Crystal & Space group & Case & Functional & Result \\
\hline
ordered CaS₀.₅Se₀.₅ & P6̄m2 & - & PBE & arithmetic mean of the Voigt and Reuss shear moduli 13.04 GPa; VRH-averaged elastic modulus E 35.34 GPa \\
In₂GaAlSb₄ & Pmm2 & +2% [010] uniaxial strain, lateral dimensions fixed & LDA & σ (uniaxial, tension positive) 1.597 GPa \\
ZrSi₄GeN₈ & I4̄ & -1.6% equibiaxial strain in (001) & PBE & CBM effective mass 0.47 mₑ \\
WC-type MoN & P-6m2 & -1.5% biaxial strain in the (0001) plane & PBEsol & near-Fermi-level density of states (DOS, window half-width ≈ 0.2 eV) 0.523 states/eV per atom; mean Fermi speed 6.612 10⁵ m/s; energy difference ΔE with respect to the unstrained lattice 9.958 meV atom⁻¹; mean in-plane normal stress in the tension-positive convention -10.82 GPa \\